DFT results

crystal & case & functional & remark & result \\
\hline
reaction Ni(CH2CHCH2)(Cp)* → Ni(cyclo[CCHCHCHCH])(CH2CHCH2)* + H* on Ni/Si-terminated NiSi(111) precovered with 7.8 Ni per nm² & periodic surface cell of 1.16 square nanometres & harmonic transition-state theory on r²SCAN+rVV10//rev-vdW-DF2 & the same calculation in rev-vdW-DF2 missed its lab check on clean surfaces' barriers; may be too fast, as any rise to the separated fragments isn't counted & log10 of the reactive sticking coefficient at 300 °C 0.0 \\
breaking of the In-N bond in a cluster model of InN, InCl$_2$(H$_2$O)-NH$_2$, on reaction with OH⁻ in the aqueous phase & 3 more waters included explicitly, 1 mol dm⁻³ etchant, proceeds by hydrolysis & PBE0-D3(BJ)/SMD//B3LYP-D4 & this method missed its lab check; includes the metal's uptake of water; the metal may hold too few waters & G$_{rel}$ of the product complex (25 °C, reference: infinitely separated reactants) -11.4 kJ/mol \\
amorphous phase of In-Ga-Zn-O with 1:1:4 cation stoichiometry & O atom (bonded to 1 In and 3 Zn; 2.92 Å from the defect) at an O vacancy holding two H (charge 0; as two H on metals; the missing O was bonded to 2 In and 2 Zn; nearest metals In at 2.0 Å, Zn at 2.1 Å, Zn at 2.2 Å, In at 2.9 Å and Ga at 3.1 Å) & r²SCAN & not checked against measurements; a learned potential made the glass; with the core hole its sign may differ & O 1s XPS binding energy shift (initial-state approximation) referenced to the mean of all O sites in the defect-free film -0.14 eV; initial-state O 1s core-level binding energy shift relative to the same atom in the defect-free structure 0.18 eV \\
LaCl$_3$(10$\bar{1}$0) & reaction La* + 3 Cl* + 3 Htfac(g) → La vacancy + La(tfac)3(g) + 3 HCl(g) (tfac = trifluoroacetylacetonate) at a top La atom (originally bonded to 8 Cl), in-plane supercell area: 1.96 nm2 & rev-vdW-DF2//r²SCAN+rVV10 & r2SCAN+rVV10 missed its lab check on which materials etch & overall reaction energy per removed atom 3.52 eV \\
CH$_3$CH$_2$OH adsorbed on (CH$_3$)$_3$CN-precovered Mo(110) with 2.9 (CH$_3$)$_3$CN per nm² & periodic surface cell of 1.75 square nanometres & r²SCAN+rVV10//rev-vdW-DF2 & the same calculation in rev-vdW-DF2 missed its lab check on clean surfaces; the clean surface's cell may differ in width & adsorption energy difference from the bare surface (positive if weaker) 0.32 eV \\
reaction Ni(tmeda)Cl2(g) + chd(g) → Ni(s) + tmeda(g) + C6H6(g) + 2 HCl(g) & chd: 1,3-cyclohexadiene, tmeda: tetramethylethylenediamine & optB88-vdW//rev-vdW-DF2 & this method missed its lab check, putting depositions too far uphill & reaction energy from total electronic energies 0.61 eV; Gibbs reaction energy at 200 °C, all gases at 1 bar each -1.12 eV; Gibbs reaction energy at 300 °C, all gases at 1 bar each -1.42 eV; Gibbs reaction energy at 400 °C, all gases at 1 bar each -1.72 eV \\
stibnite Sb$_2$S$_3$ & nitrogen interstitial & r²SCAN+rVV10 with HSE06 band edges & a lower state may be missing & 0–0 transition energy for electron capture starting from charge state +3 1.11 eV \\
Al substituting for Si at the coincidence interface of tetragonal MoSi2(110) with Ru(0001) & one solute atom per 1.24 nm², matched at 7:19 surface cells, rotated by 4.2°, Ru strained by 1.6% and 1.3% & GGA-PBEsol & the same calculation in r2SCAN missed its lab check; an idealized interface, with no sites tried inside the Ru; the conductor would break within itself first & change in ideal work of separation per segregant atom, Rice-Wang thermodynamic model, segregant on the Ru fracture surface (negative if embrittling) 0.68 eV \\